Calculated properties

α-MgH2 in P42/mnm, (001) surface, 6.0 Å film / PBE+D3 (remark: doubtful: it includes the strain energy of another functional's geometry) / surface energy σ: 0.86 J/m^2
ε-indium(III) sulfide(0001) surface, 8.8 Å film / rSCAN (remark: doubtful: it includes the strain energy of another functional's geometry) / surface energy σ: 0.11 J/m^2
lithium hydride(110) surface in Fm-3m, no. 225, 7.0 Å film / rSCAN (remark: doubtful: it includes the strain energy of another functional's geometry) / surface energy σ: 0.79 J/m^2
rock-salt rubidium bromide(001) surface, 6.8 Å film / DFT-PBE / surface energy σ: 0.09 J/m^2